When ZrTaCoSi2 (space group I-4m2, #119) is calculated with r2SCAN meta-GGA, the min. optical phonon freq. at Γ (imag. as negative) is 115.4 cm^-1. We ran Stillinger-Weber (force field) on Hg2Zn3Se4Te (space group Imm2, #44) and found that its min. optical phonon freq. at Γ (imag. as negative) is 39.93 cm^-1. We ran PET-OMAD-S (machine-learned potential) on Y3CuAl3Si2 (space group P-62m, #189) and found that its min. optical phonon freq. at Γ (imag. as negative) is 125.8 cm^-1. When TaPt3Ni (space group C2/c, #15) is calculated with DFT (PBEsol), the min. optical phonon freq. at Γ (imag. as negative) is 73.99 cm^-1. We ran PET-OMat-S (machine-learned potential) on Mg2Rh2Si (space group P4/mbm) and found that its min. optical phonon freq. at Γ (imag. as negative) is 99.65 cm^-1. When MgBrAt (space group C2/m) is calculated with PET-MAD-S 1.6+D3(BJ) (machine-learned potential), the min. optical phonon freq. at Γ (imag. as negative) is 44.69 cm^-1. We ran DFT-LDA on Ba2Zn (space group I4/mcm, #140) and found that its min. optical phonon freq. at Γ (imag. as negative) is -43.50 cm^-1. When MgPbSSe (space group P-6m2) is calculated with DFT (PBEsol), the min. optical phonon freq. at Γ (imag. as negative) is 37.47 cm^-1. When BeZnTe2 (space group I-42d, #122) is calculated with PET-OMAD-S+D3(BJ) (machine-learned potential), the min. optical phonon freq. at Γ (imag. as negative) is 66.80 cm^-1. We ran SevenNet-l3i5 (machine-learned potential) on MgBe2Zn2S5 (space group R3m) and found that its min. optical phonon freq. at Γ (imag. as negative) is 48.34 cm^-1. When BaNiSn2 (space group R-3m, #166) is calculated with PET-OMat-S (machine-learned potential), the min. optical phonon freq. at Γ (imag. as negative) is 81.69 cm^-1. When ordered ScSe0.5S0.5 (space group R3m, #160) is calculated with DFT (PBEsol), the min. optical phonon freq. at Γ (imag. as negative) is 170.6 cm^-1. We ran DFT (PBEsol) on In4GaAsSb4 (space group I-4m2, #119) and found that its min. optical phonon freq. at Γ (imag. as negative) is 32.95 cm^-1. When SrAuP (space group I-4m2, #119) is calculated with DFT (PBEsol), the min. optical phonon freq. at Γ (imag. as negative) is 58.12 cm^-1. When Sc4SiPS2 (space group I-4m2) is calculated with MACE-MPA-0 (machine-learned potential), the min. optical phonon freq. at Γ (imag. as negative) is 117.3 cm^-1. When Ba2PtAuAl4 (space group Amm2, #38) is calculated with PET-OMAD-S (machine-learned potential), the min. optical phonon freq. at Γ (imag. as negative) is 57.30 cm^-1. When LaNi3Si2 (space group P63/mmc, #194) is calculated with SevenNet-l3i5 (machine-learned potential), the min. optical phonon freq. at Γ (imag. as negative) is 45.97 cm^-1. We ran MACE-MPA-0 (machine-learned potential) on BaNi2Ge (space group R-3m, #166) and found that its min. optical phonon freq. at Γ (imag. as negative) is 32.92 cm^-1. When Ge2HfTiO6 (space group R3m, #160) is calculated with DFT (PBEsol), the min. optical phonon freq. at Γ (imag. as negative) is 82.60 cm^-1. When NaLiZnO2 (space group C2/m, #12) is calculated with MACE-MPA-0+D3(BJ) (machine-learned potential) (remark: doubtful: it relaxed to a cell whose proportions differ from the given one's by over 8%), the min. optical phonon freq. at Γ (imag. as negative) is 82.13 cm^-1. When CsTlZn2Sb2 (space group P-3m1, #164) is calculated with PET-OMat-S (machine-learned potential), the min. optical phonon freq. at Γ (imag. as negative) is 31.56 cm^-1. We ran PET-OMAD-S (machine-learned potential) on RbNa4I5 (space group C2/m) and found that its min. optical phonon freq. at Γ (imag. as negative) is 32.30 cm^-1. When MgCd2HgTe4 (space group R3m) is calculated with DFT (PBEsol), the min. optical phonon freq. at Γ (imag. as negative) is 20.95 cm^-1. We ran MACE-MPA-0+D3(BJ) (machine-learned potential) on HfZrS3Se (space group C2/m, #12) and found that its min. optical phonon freq. at Γ (imag. as negative) is 24.57 cm^-1. When TaTi2Si3 (space group P2/m, #10) is calculated with DFT (PBEsol), the min. optical phonon freq. at Γ (imag. as negative) is 53.53 cm^-1. When CsRbPtC2 (space group P3m1, #156) is calculated with DFT (PBEsol), the min. optical phonon freq. at Γ (imag. as negative) is 31.30 cm^-1. When CaMg5La2 (space group I4/mmm) is calculated with PET-OMAD-S (machine-learned potential), the min. optical phonon freq. at Γ (imag. as negative) is 35.58 cm^-1. We ran EAM (force field) on Mo3Co3Al2 (space group R32) and found that its min. optical phonon freq. at Γ (imag. as negative) is 87.91 cm^-1. When CoNiB (space group Fdd2) is calculated with DFT (PBEsol), the min. optical phonon freq. at Γ (imag. as negative) is 111.3 cm^-1. When NiCu8 (space group I4/mmm) is calculated with MEAM (force field), the min. optical phonon freq. at Γ (imag. as negative) is 136.3 cm^-1. We ran DFT (PBEsol) on PtCuAl (space group P-3m1, #164) and found that its min. optical phonon freq. at Γ (imag. as negative) is 65.83 cm^-1. We ran DFT (PBEsol) on In2Al2BAs5 (space group R3m) and found that its min. optical phonon freq. at Γ (imag. as negative) is 33.10 cm^-1.